Calculated properties

When a zinc-site vacancy in InGaZnO4 in P2/m, No. 10 (Ga and Zn ordered in rows, charge -1, spin 1/2, about Cs symmetry, nucleus: In with 6 O at 2.13 to 2.23 Å, 2.21 Å from the atom with the most spin, mean of 2 alike) is calculated with r²SCAN on HSE06 geometries (remark: this charge is never the stable one; the isotropic part lacks core polarization), the isotropic part of the ¹¹⁵In hyperfine interaction is -173 MHz and the b(¹¹⁵In) (A∥ = a + 2b) is 1.15 MHz. We ran HISS on an O vacancy near the interface of amorphous SiO2 on amorphous InGaZnO4 (model 2) (1.8 Å into the amorphous SiO2 from interface 1, total charge +1, reaction: among the atoms of Si-H-Si, a step that breaks In-O, In-O, Zn-O, O-Si and Si-H and forms In-O, In-O, Si-Si and O-H) (remark: one path at one site in one model; the products have a lower arrangement; not checked against measurements) and found that its energy difference between final and initial states, E_f − E_i is 2.10 eV. When initially bare MgO(100), after adsorbing 2.8 HBr per nm² (1.41 nm² cell) is calculated with r²SCAN+rVV10 (remark: a rebuilt layer, which a real surface needn't reach), the average Bader charge on added H atoms coordinated to 1 O is 0.58 e and the mean H-O bond length for added H bonded to 1 O is 0.981 Å. When a single Ni-for-Cu substitution 3.5 Å under the terminating Al plane of θ-CuAl2(001) is calculated with BEEF-vdW on rescaled rev-vdW-DF2 geometries (remark: the same calculation in rev-vdW-DF2 missed its lab check on pure metals), the substitution energy E_sub (Ni from FM bulk Ni, Cu to bulk Cu) is -1.04 eV. When the P21/c monoclinic phase of HfO2 with Ce dopants occupying 3.12% of cation sites (zero pressure, one Hf31CeO64 SQS) is calculated with DFT (LDA) (remark: not checked against measurements), the total energy relative to the ferroelectric orthorhombic phase (Pca21) is -41.5 meV per formula unit. When Ga on Ge's site at the 30° Shockley partial in Ge in Fd-3m (Burgers vector 1/6⟨112⟩, line along ⟨110⟩, glide plane (111), core structure: glide set, with its core atoms paired along the line, one defect per 16.1 Å of line) is calculated with HSE06 on r²SCAN geometries (remark: not checked against measurements; an electronic state is unsure), the thermodynamically stable defect charge state at the core, midgap Fermi level is -1 e and the thermodynamically stable defect charge state in bulk, midgap Fermi level is -1 e. We ran ωB97M(2)//PBE0-D3(BJ) on the gas-phase reaction [Sc(iPr)3]2 → 2 Sc(iPr)3 (remark: not checked against measurements) and found that its 298 K dissociation enthalpy is 200.4 kJ/mol. We ran r²SCAN+rVV10 on a bilayer van der Waals heterostructure of HfSe2 on GaSe in the antiparallel AbbA CbA configuration (stacking order: bottom → top, anions: uppercase, in-plane lattices: strained to match) (remark: not checked against measurements) and found that its E_rel (reference stacking: AbbA BaC) is -11.95 meV per unit cell, its interlayer distance between facing atomic planes is 3.182 Å, its electrostatic potential of the top vacuum region relative to the bottom one is -43.3 mV, its interlayer shear frequency ω_S in the rigid-layer model is 14.1 1/cm, its rigid-layer compressional mode frequency is 25.5 1/cm and its bottom-to-top interlayer electron transfer Δn is 0.73 ×10¹² cm⁻². We ran RPBE ΔSCF on r²SCAN+rVV10 geometries on a surface Ru atom (bonded to 9 Ru, and to C and W of the adsorbate; level with the adsorbate-free surface's top heavy atom) beside intact adsorbed W(CO)6 on clean Ru(0001) (surface coverage 0.99 nm⁻²) (remark: its lab check passed, but had no case like this; at best metastable, as a reacted form is lower) and found that its Ru 3d5/2 BE (vs. E_F, one-point calibration to experiment) is 279.70 eV and its ΔBE(Ru 3d5/2) vs. the substrate peak is -0.30 eV. We ran transition-state theory on rev-vdW-DF2//r²SCAN+rVV10 on the reaction [C5H4N]* + Ru(EtCp)2 → EtCp* + [C5H4N]Ru(EtCp)* (Ru(EtCp)2 = bis(ethylcyclopentadienyl)ruthenium) at a full inhibitor layer of pyridine (bound by pyridine → C5H4N* + ½ H2; 4.7 per nm²), less one molecule per cell, on clean W(110) (1.48 nm² slab cell, gas phase at 10 Pa) (remark: not checked against measurements; from a constrained structure, not a true saddle; with estimated vibrations) and found that its decadic logarithm of the rate coefficient in s⁻¹ for reaction out of the adsorbed state at 250 °C is -20.1. When Li on Ga's site in zinc-blende GaP in F-43m (in its lowest form at each charge) is calculated with DFT (r2SCAN) (remark: not checked against measurements), the defect relaxation volume in charge state -1 at E_F = E_VBM is 0.5 Å3, the ΔV_rel (q = -1, E_F = E_C) is 3.5 Å3, the sensitivity of the defect formation energy to biaxial tensile strain in the (001) plane, charge state -1, electron chemical potential at the VBM is -3 meV/%, the minimum ∂E_form/∂ε over orientations, uniaxial tension along [110] with lateral relaxation, charge state -1, Fermi level at E_v is -23 meV/% and the max ∂E_form/∂ε for [110] uniaxial stress, tension positive, maximum taken over orientations, charge state q = -1, ε_F = VBM is 20 meV/%. We ran DFT (r2SCAN) on O_i defect in amorphous In-Ga-Zn oxide, cation ratio In:Ga:Zn = 2:3:1 (at a site where it rests at charge 0 as a peroxide ion, with O bonded to Ga at 1.93 Å, In at 2.18 Å, In at 2.41 Å, and O bonded to Ga at 2.04 Å, Ga at 2.25 Å, Fermi level at the conduction band minimum, against ½O2) (remark: a learned potential made the glass; not checked against measurements, and a related check on crystals missed; a single hole may be bound too weakly; one site in one model) and found that its formation energy in charge state -1 is -0.12 eV.